Si surface vacancy on MoSi$_{2}$(001) (C11b, Si-terminated), most stable termination, unreconstructed by PBEsol (remark: not checked against measurements; this ideal face wouldn't be stable in equilibrium; may not be converged with the cell's size) → E$_{f}$,eff (300 °C, stoichiometric bulk reference) 0.41 eV